First-principles data

Crystal, Space group, Theory, Calculated VBM–CBM gap [eV]
Ir4SiGe, Pmn2_1, HSE06 hybrid DFT, 0.00
Ba2CP2Br2, C2/m, HSE06 hybrid DFT, 2.41